Calculated properties

At the PBEsol level, monoclinic Hf2ZrTiO8 (space group Pm, monoclinic) (under uniaxial strain of +1.6% in the [010] direction, other dimensions fixed) shows an elastic strain energy of 2.110 meV/atom and a uniaxial stress σ (positive in tension) of 4.260 GPa.